DFT results

[r²SCAN] the Σ11 (441)/(-2-25)[1-10] asymmetric tilt grain boundary in bcc W: minimum W-W distance = 2.45 Å